Simulation summary

| formula | space group | case | method | result |
|---|---|---|---|---|
| CaPtGa | P-6m2 | Ga_Ca⁰, 36-atom cell | GGA-PBEsol | near-Fermi-level density of states (DOS, window half-width ≈ 0.4 eV) 0.544 states/eV per atom |
| RbSnCl2I | P-1 | (110) surface plane, 13.8 Å film | GGA-PBEsol | ionisation energy 5.99 eV |
| WMoSi3C5 | R3m | B_C (next to 1 Mo and 3 Si), 1 in 20 | PBEsol+DMFT | maximum long-time d-shell magnetic moment in the paramagnetic phase 0.120 μ_B; largest instantaneous d-shell magnetic moment 1.732 μ_B |
| α-zirconium(II) iodide | - | ultrathin sheet, 1 layer | r2SCAN+D3(BJ) | electron effective mass 0.61 m_e |